formula; case; functional; remark; mean reaction energy (from zero up to this coverage) [eV]; mean reaction energy (from 3.3 per nm² up to this coverage) [eV]
rearranged form of fluorinated α-Al2O3(1-102), with terminal F and bridging F, after adsorbing 4.9 HF per nm²; reaction HF(g) → HF(surface, split or whole), 1.22 nm² cell; HSE06//r2SCAN+rVV10; "not checked against measurements; a rebuilt layer, which a real surface needn't reach"; -1.17; -0.89